When Li4CaN2 in I41/amd is calculated with r2SCAN, the calculated direct band gap is 1.95 eV.
We ran r2SCAN+rVV10 on ordered CdTe0.5S0.5 in R3m and found that its dE_g/dP is 14.4 meV/GPa, its calculated change in band gap per unit volumetric strain is -0.72 eV, its calculated hydrostatic deformation potential of the lowest direct gap (dE/d ln V) is -0.72 eV and its bulk modulus −V(∂P/∂V) is 50.1 GPa.
We ran HSE06 on K3PuSb2Se6 in C2/m and found that its calculated energy band gap is 2.04 eV.
We ran r2SCAN on ZnGa2Al4 in P21/m and found that its mean atomic volume is 16.8 Å^3/atom.
We ran r2SCAN on CaZr2TeO8 in Cmmm and found that its dE_g/dP is 43.8 meV/GPa, its calculated change in band gap per unit volumetric strain is -7.89 eV, its calculated hydrostatic deformation potential of the lowest direct gap (dE/d ln V) is -7.07 eV and its bulk modulus −V(∂P/∂V) is 180 GPa.
When KAg3VSe4 in P-43m is calculated with r2SCAN+rVV10, the EFG tensor eigenvalue Vzz for V is 7.13 ×10²¹ V/m², the (Vxx − Vyy)/Vzz at the V site is 0.00, the V NQCC (absolute value) is 8.96 MHz, the maximum vanadium nuclear quadrupole resonance (NQR) frequency is 1.92 MHz, the EFG tensor eigenvalue Vzz for Se is 5.42 ×10²¹ V/m² and the (Vxx − Vyy)/Vzz at the Se site is 0.85.
We ran r2SCAN on the 193Ir Mössbauer spectrum of La2Ir4Ge3Sb in P-4m2 and found that its average Mössbauer isomer shift (IS) referenced to iridium metal is -0.05 mm/s.
When AgPSe2 in P212121 is calculated with r2SCAN+rVV10, the energy separation between the two highest valence bands is 0.00 eV.
We ran r2SCAN+U on CrTi(PO4)2 in P1 and found that its elastic constant C11 is 193 GPa, its elastic constant C12 is 115 GPa, its elastic constant C13 is 96.6 GPa, its elastic constant C22 is 217 GPa, its elastic constant C23 is 100 GPa and its elastic constant C33 is 206 GPa.
We ran r2SCAN on Sr2RhNbO6 in R-3 and found that its Bader volume averaged over Sr sites is 15.8 Å^3, its Bader volume averaged over Rh sites is 11.2 Å^3, its Bader volume averaged over Nb sites is 8.7 Å^3 and its Bader volume averaged over O sites is 12.3 Å^3.
We ran r2SCAN on Ti4MnCu3 in P4/mmm and found that its elastic constant C11 is 218 GPa, its elastic constant C12 is 112 GPa, its elastic constant C13 is 126 GPa, its elastic constant C33 is 180 GPa, its elastic constant C44 is 60.9 GPa and its elastic constant C66 is 59.8 GPa.
When ZrTi2Al4 in I4/mmm is calculated with r2SCAN, the magnetization M is 0.00 μB per atom.
We ran r2SCAN on Y6In2O in Fm-3m and found that its number of interstitial electrons per formula unit is 0.45.
We ran r2SCAN+U on CaCoF6 in R-3 and found that its elastic constant C15 is -14.6 GPa.
When CaMoO3 in C2/c is calculated with HSE06, the calculated direct band gap is 1.33 eV.
When Mn3IBr7 in Cm is calculated with HSE06, the calculated band gap in one spin channel is 3.91 eV.
When CrMnGaN in P-3m1 is calculated with r2SCAN, the density of states at the Fermi energy is 0.46 per eV per atom.
We ran r2SCAN on Ca2RhIn3 in P63/mmc and found that its CIELAB lightness L* is 79, its CIELAB a* (+ red, − green) is 2, its yellowness (b*) is 0.00 and its CIELAB chroma C* is 2.
When CdFe2PaO6 in P1 is calculated with r2SCAN+U, the shortest Fe–O distance is 1.98 Å, the shortest Pa–O distance is 2.15 Å and the shortest Cd–O distance is 2.23 Å.
When CrF5 in Pbcm is calculated with r2SCAN+U+rVV10, the ratio of bulk to shear moduli (K/G) is 1.63, the longitudinal wave speed cL is 3.20 km/s, the transverse sound velocity is 1.86 km/s, the average acoustic velocity is 2.06 km/s, the Debye temperature TD is 262 K and the theoretical minimum κL is 0.70 W/m·K.
When LaNi2Zn in Pmmn is calculated with r2SCAN, the Im ε_inter at ħω = 3 eV is 12 and the Im ε_inter at ħω = 5 eV is 5.1.
When Sc6PdGa2 in Immm is calculated with r2SCAN, the Bader volume averaged over Sc sites is 15.5 Å^3, the Bader volume averaged over Pd sites is 38.8 Å^3 and the Bader volume averaged over Ga sites is 28.5 Å^3.
We ran r2SCAN on La2Ni4AgSi3 in P-4m2 and found that its elastic constant C11 is 190 GPa, its elastic constant C12 is 73.2 GPa, its elastic constant C13 is 108 GPa, its elastic constant C33 is 170 GPa, its elastic constant C44 is 49.3 GPa and its elastic constant C66 is 23.0 GPa.
When alpha-potassium ditelluride is calculated with r2SCAN+rVV10, the dE_g/dP is -98.9 meV/GPa, the calculated change in band gap per unit volumetric strain is 1.57 eV, the calculated hydrostatic deformation potential of the lowest direct gap (dE/d ln V) is 0.13 eV and the bulk modulus −V(∂P/∂V) is 15.8 GPa.
We ran r2SCAN+rVV10 shifted to the HSE06 gap on KCaPrBr6 in P-31c and found that its n(0) is 1.75, its optical dielectric constant is 3.05, its refractive index n (λ = 589 nm) is 1.78, its static electronic birefringence is 0.016, its birefringence at a wavelength of 589 nm is 0.017 and its Abbe number (νd) is 30.
We ran r2SCAN on Ce3Y2PuS6 in C2/m and found that its magnetic polarization J is 0.095 T and its degree of spin polarisation at the Fermi energy is 13 %.
We ran r2SCAN on Ti3Te2Se2 in C2/m and found that its Se 4p PDOS per atom integrated over occupied states is 4.6 and its occupied Se 4p band center relative to the Fermi level is -4.03 eV.
When CaMg14Co in Pm is calculated with r2SCAN, the shortest Mg–Co distance is 2.87 Å, the first-neighbor distance r(Mg–Mg) is 2.95 Å and the shortest Ca–Co distance is 3.12 Å.
We ran r2SCAN on Sr2CoRh2 in Immm and found that its maximum spin moment within an atomic sphere is 2.05 Bohr magnetons.
When ZrW2 in Fd-3m is calculated with r2SCAN, the optical dielectric constant (real part, 633 nm) is 9.8 and the imaginary dielectric function ε2(633 nm) is 33.
We ran r2SCAN on Li3Sm2DyS6 in C2/m and found that its hole effective mass perpendicular to the ab plane is 0.45 m_e, its m*h,b is 2.3 m_e and its effective mass of holes in the a direction is 2.3 m_e.
When Sr4CaAu2O8 in I4/mmm is calculated with r2SCAN, the mean Bader effective charge QB of Sr is 1.58 e, the mean Bader effective charge QB of Ca is 1.63 e, the mean Bader effective charge QB of Au is 0.94 e and the mean Bader effective charge QB of O is -1.23 e.